| Compound | Case | Theory | Remark | Result |
|---|---|---|---|---|
| uncovered (0001) face of cobalt | Si atom (in C5H16NSi2; bonded to N and 3 C) of reacted SiMe3(NHSiMe3) (split into C5H16NSi2 (on Co) and CH3 (on Co)), adsorbate coverage of 0.68 per nm² | PBEsol ΔSCF on r2SCAN+rVV10 geometries | its lab check passed, but had no case like this; other products may be lower | core-level Si 2p3/2 binding energy (from the Fermi level, calibrated to one measured line) 100.59 eV |
| Si(100)-(2×1) with two F atoms per dimer, one at each end | surface Si atom (bonded to F and 2 Si, and to C of the adsorbate; 1.4 Å below the adsorbate-free surface's top heavy atom; one of 2 alike) beside reacted C2H4 (inserted into a surface Si-Si bond), adsorbate coverage of 0.85 per nm² | PBEsol ΔSCF on r2SCAN+rVV10 geometries | other products may be lower | core-level Si 2p3/2 binding energy (from the vacuum level of the adsorbate-free surface, calibrated to one measured line) 106.80 eV; core-level Si 2p3/2 binding-energy shift (relative to the substrate's own line) 1.16 eV |
| adsorbate-free (100) surface of Si₀.₅Ge₀.₅ with p(2×2)-ordered tilted dimers | surface Si atom (bonded to Si and 2 Ge, and to F of the adsorbate; 0.5 Å below the adsorbate-free surface's top heavy atom) beside reacted F2 (split into 2 × F (on Si)), adsorbate coverage of 0.82 per nm² | PBEsol ΔSCF on r2SCAN+rVV10 geometries | one random arrangement of the alloy; other products may be lower | core-level Si 2p3/2 binding energy (from the vacuum level of the adsorbate-free surface, calibrated to one measured line) 105.27 eV; core-level Si 2p3/2 binding-energy shift (relative to the substrate's own line) 0.98 eV |
| low-cristobalite SiO₂ (101) facet carrying trimethylsilyloxy groups at 2.4/nm² and OH at 2.4/nm² | Si atom (in F2Si; bonded to 2 F, and to C and Si of the surface) of reacted SiF2 (turned into CH3F2Si (with CH3 from the slab, on Si)), adsorbate coverage of 0.61 per nm² | HSE06 ΔSCF on r2SCAN+rVV10 geometries | its lab check passed, but had no case like this; one of several forms of this termination; other products may be lower | core-level Si 2p3/2 binding energy (from the vacuum level of the adsorbate-free surface, calibrated to one measured line) 107.05 eV; core-level Si 2p3/2 binding-energy shift (relative to the substrate's own line) -0.82 eV |